DFT results

SnBa (space group Cmcm, orthorhombic) / DFT (r2SCAN) / single-axis rms displacement u_rms (Ba, 298 K) 0.115 Å / single-axis rms displacement u_rms (Sn, 298 K) 0.113 Å
orthorhombic perovskite samarium orthoferrite / r²SCAN+U / single-axis rms displacement u_rms (Sm, 298 K) 0.068 Å / single-axis rms displacement u_rms (Fe, 298 K) 0.062 Å / single-axis rms displacement u_rms (O, 298 K) 0.076 Å
In3Sr (space group P6_3/mmc, hexagonal) / DFT (r2SCAN) / single-axis rms displacement u_rms (Sr, 298 K) 0.139 Å / single-axis rms displacement u_rms (In, 298 K) 0.149 Å
ScCuBaSe3 (space group Cmcm, orthorhombic) / DFT (r2SCAN) / single-axis rms displacement u_rms (Ba, 298 K) 0.107 Å / single-axis rms displacement u_rms (Cu, 298 K) 0.119 Å / single-axis rms displacement u_rms (Sc, 298 K) 0.096 Å / single-axis rms displacement u_rms (Se, 298 K) 0.092 Å
alpha-stannous fluoride (space group C2/c, monoclinic) / DFT (r2SCAN) / single-axis rms displacement u_rms (Sn, 298 K) 0.150 Å / single-axis rms displacement u_rms (F, 298 K) 0.193 Å
Cs3B12H12Br (space group R-3m, rhombohedral) / DFT (r2SCAN) / single-axis rms displacement u_rms (Cs, 298 K) 0.172 Å / single-axis rms displacement u_rms (B, 298 K) 0.139 Å / single-axis rms displacement u_rms (H, 298 K) 0.197 Å / single-axis rms displacement u_rms (Br, 298 K) 0.162 Å
KSmHP3O10 (space group P-1) / DFT (r2SCAN) / single-axis rms displacement u_rms (K, 298 K) 0.170 Å / single-axis rms displacement u_rms (Sm, 298 K) 0.080 Å / single-axis rms displacement u_rms (H, 298 K) 0.163 Å / single-axis rms displacement u_rms (P, 298 K) 0.085 Å / single-axis rms displacement u_rms (O, 298 K) 0.110 Å
GdCuO2 (space group P63/mmc) / DFT (r2SCAN) / single-axis rms displacement u_rms (Gd, 298 K) 0.089 Å / single-axis rms displacement u_rms (Cu, 298 K) 0.115 Å / single-axis rms displacement u_rms (O, 298 K) 0.091 Å
BiBa3O3Cl3 (space group Pnma, orthorhombic) / r²SCAN+rVV10 / single-axis rms displacement u_rms (Ba, 298 K) 0.117 Å / single-axis rms displacement u_rms (Bi, 298 K) 0.109 Å / single-axis rms displacement u_rms (O, 298 K) 0.122 Å / single-axis rms displacement u_rms (Cl, 298 K) 0.150 Å
alpha-rubidium azide (space group I4/mcm, tetragonal) / DFT (r2SCAN) / single-axis rms displacement u_rms (Rb, 298 K) 0.154 Å / single-axis rms displacement u_rms (N, 298 K) 0.168 Å
TiMgN2 (space group Pnma, orthorhombic) / DFT (r2SCAN) / single-axis rms displacement u_rms (Mg, 298 K) 0.068 Å / single-axis rms displacement u_rms (Ti, 298 K) 0.061 Å / single-axis rms displacement u_rms (N, 298 K) 0.066 Å
TiSr6O8 (space group Fm-3m, cubic) / DFT (r2SCAN) / single-axis rms displacement u_rms (Sr, 298 K) 0.081 Å / single-axis rms displacement u_rms (Ti, 298 K) 0.069 Å / single-axis rms displacement u_rms (O, 298 K) 0.082 Å
double perovskite FeCoLa2O6 (space group R-3, rhombohedral) / r²SCAN+U / single-axis rms displacement u_rms (La, 298 K) 0.071 Å / single-axis rms displacement u_rms (Co, 298 K) 0.052 Å / single-axis rms displacement u_rms (Fe, 298 K) 0.060 Å / single-axis rms displacement u_rms (O, 298 K) 0.087 Å
CaSr5Te6 (space group C2/m, monoclinic) / r²SCAN+rVV10 / single-axis rms displacement u_rms (Sr, 298 K) 0.109 Å / single-axis rms displacement u_rms (Ca, 298 K) 0.116 Å / single-axis rms displacement u_rms (Te, 298 K) 0.105 Å
K2CoF4 (space group C2/m) / r²SCAN+U / single-axis rms displacement u_rms (K, 298 K) 0.127 Å / single-axis rms displacement u_rms (Co, 298 K) 0.086 Å / single-axis rms displacement u_rms (F, 298 K) 0.133 Å
Li2Ag3PuO6 (space group C2/m) / DFT (r2SCAN) / single-axis rms displacement u_rms (Li, 298 K) 0.133 Å / single-axis rms displacement u_rms (Ag, 298 K) 0.115 Å / single-axis rms displacement u_rms (Pu, 298 K) 0.084 Å / single-axis rms displacement u_rms (O, 298 K) 0.107 Å
MgP (space group P42/mnm) / DFT (r2SCAN) / single-axis rms displacement u_rms (Mg, 298 K) 0.103 Å / single-axis rms displacement u_rms (P, 298 K) 0.097 Å
LaIr2Ge2 (space group P4/nmm) / DFT (r2SCAN) / single-axis rms displacement u_rms (La, 298 K) 0.081 Å / single-axis rms displacement u_rms (Ir, 298 K) 0.074 Å / single-axis rms displacement u_rms (Ge, 298 K) 0.076 Å
Cu4La3P4O2 (space group I4/mmm, tetragonal) / DFT (r2SCAN) / single-axis rms displacement u_rms (La, 298 K) 0.074 Å / single-axis rms displacement u_rms (Cu, 298 K) 0.115 Å / single-axis rms displacement u_rms (P, 298 K) 0.085 Å / single-axis rms displacement u_rms (O, 298 K) 0.081 Å
TiIn3Y3S8 (space group R-3m, rhombohedral) / r²SCAN+rVV10 / single-axis rms displacement u_rms (Y, 298 K) 0.097 Å / single-axis rms displacement u_rms (In, 298 K) 0.177 Å / single-axis rms displacement u_rms (Ti, 298 K) 0.098 Å / single-axis rms displacement u_rms (S, 298 K) 0.099 Å
zeta-dimanganese nitride / DFT (r2SCAN) / single-axis rms displacement u_rms (Mn, 298 K) 0.073 Å / single-axis rms displacement u_rms (N, 298 K) 0.074 Å
CsK2Sc(PO4)2 (space group P-3m1) / DFT (r2SCAN) / single-axis rms displacement u_rms (Cs, 298 K) 0.116 Å / single-axis rms displacement u_rms (K, 298 K) 0.127 Å / single-axis rms displacement u_rms (Sc, 298 K) 0.074 Å / single-axis rms displacement u_rms (P, 298 K) 0.072 Å / single-axis rms displacement u_rms (O, 298 K) 0.119 Å
CdSO4·H2O (space group P2_1/c, monoclinic) / DFT (r2SCAN) / single-axis rms displacement u_rms (Cd, 298 K) 0.111 Å / single-axis rms displacement u_rms (H, 298 K) 0.164 Å / single-axis rms displacement u_rms (S, 298 K) 0.097 Å / single-axis rms displacement u_rms (O, 298 K) 0.126 Å
MoP (space group I41md) / DFT (r2SCAN) / single-axis rms displacement u_rms (Mo, 298 K) 0.053 Å / single-axis rms displacement u_rms (P, 298 K) 0.059 Å
Zn7Ta6 (space group R-3m, rhombohedral) / DFT (r2SCAN) / single-axis rms displacement u_rms (Ta, 298 K) 0.058 Å / single-axis rms displacement u_rms (Zn, 298 K) 0.069 Å
Ag3YTe3 (space group R-3, rhombohedral) / r²SCAN+rVV10 / single-axis rms displacement u_rms (Ag, 298 K) 0.170 Å / single-axis rms displacement u_rms (Y, 298 K) 0.126 Å / single-axis rms displacement u_rms (Te, 298 K) 0.123 Å
GdCsTe4 (space group P4/nbm, tetragonal) / r²SCAN+rVV10 / single-axis rms displacement u_rms (Cs, 298 K) 0.165 Å / single-axis rms displacement u_rms (Gd, 298 K) 0.118 Å / single-axis rms displacement u_rms (Te, 298 K) 0.127 Å
CmHBr2 (space group P63/mmc) / r²SCAN+rVV10 / root-mean-square displacement of Cm along one axis at 298 K 0.089 Å / single-axis rms displacement u_rms (H, 298 K) 0.149 Å / single-axis rms displacement u_rms (Br, 298 K) 0.106 Å
WNa2Te4O12 (space group C2/c, monoclinic) / DFT (r2SCAN) / single-axis rms displacement u_rms (Na, 298 K) 0.135 Å / single-axis rms displacement u_rms (W, 298 K) 0.088 Å / single-axis rms displacement u_rms (Te, 298 K) 0.096 Å / single-axis rms displacement u_rms (O, 298 K) 0.116 Å
alpha-bismuth / r²SCAN+rVV10 / single-axis rms displacement u_rms (Bi, 298 K) 0.125 Å
Ni4ZnO5 (space group C2/m, monoclinic) / r²SCAN+U / single-axis rms displacement u_rms (Zn, 298 K) 0.069 Å / single-axis rms displacement u_rms (Ni, 298 K) 0.061 Å / single-axis rms displacement u_rms (O, 298 K) 0.070 Å
Cr4MnZnSe8 (space group F-43m, cubic) / DFT (r2SCAN) / single-axis rms displacement u_rms (Zn, 298 K) 0.098 Å / single-axis rms displacement u_rms (Mn, 298 K) 0.094 Å / single-axis rms displacement u_rms (Cr, 298 K) 0.081 Å / single-axis rms displacement u_rms (Se, 298 K) 0.085 Å